a-InGaZnO₄ model prepared by cooling at 3 K/ps, Zn atom (bonded to 4 O; 2.79 Å from the defect) at interstitial H (charge +1; as a hydroxyl; nearest metals Zn at 2.4 Å, Zn at 2.5 Å, In at 2.7 Å, Ga at 2.7 Å and Zn at 2.8 Å); HSE06 on r²SCAN geometries (remark: such values missed their lab check; a learned potential made the glass; includes a lasting rearrangement of the glass); ⁶⁷Zn quadrupole coupling C_Q (eQV_zz/h): -15.6 MHz